DFT-PBEsol predicts that CrIn2Se2S2 (Imma) has a net magnetization of 0.45 Bohr magnetons per atom. DFT-HSE06 gives the (100) Cu8Fe surface (I4/mmm) (7.6 Å film) (remark: not the ground state) an E_vac − E_F of 4.40 eV.